Crystal  Symmetry  Case  Theory  Remark  Result
V2CuGa  P4/mmm  -  DFT-PBEsol  -  electrical resistivity at 300 K 18 μΩ-cm
calcium copper phosphide (CaCu$_2$P$_2$)  P$\bar{3}$m1, no. 164  -  PET-OMAD-S (machine-learned potential)  -  G$_{Hill}$ 34.65 GPa; VRH Young's modulus 91.00 GPa; elastic stiffness coefficient c$_{11}$ 135.8 GPa; elastic stiffness coefficient c$_{12}$ 56.09 GPa; elastic stiffness coefficient c$_{13}$ 56.80 GPa; elastic stiffness coefficient c$_{33}$ 120.6 GPa
RbK2P  Fm-3m  -  r2SCAN+D3(BJ)  -  calculated bandgap 1.7 eV
cesium thallium bromide (Cs$_4$TlBr$_5$)  I4, no. 79  +1% biaxial strain in (001), no Poisson relaxation  DFT (LDA)  -  E$_{strain}$ 1.493 meV atom⁻¹; average in-plane stress (σ$_{xx}$ + σ$_{yy}$)/2 (tensile > 0) 0.574 GPa
Ta-Ag-Pt-Ni compound TaAgPtNi  I$\bar{4}$m2, no. 119  -  DFT-r2SCAN  -  electrical resistivity at 300 K 67 μΩ-cm
La-Rh compound La$_2$Rh  R$\bar{3}$m, no. 166  (0001)-plane biaxial strain: -2.4%  DFT-r2SCAN  -  lowest zone-centre optic mode frequency (negative when imaginary) 60.13 cm-1
MgScHf  P4/nmm  -  r2SCAN-L  -  E$_{form}$ 0.0 eV per atom
cesium sodium phosphide (Cs$_2$NaP)  P6$_3$/mmc, no. 194  -  DFT (LDA)  doubtful: it relaxed to a cell whose proportions differ from the given one's by over 8%  E$_{form}$ -0.3 eV per atom